First-principles data

RaLiCl₃ (space group R3̄c, no. 167), anion: Cl; r²SCAN; energy of hydrolysis to HCl: 0.70 eV per H₂O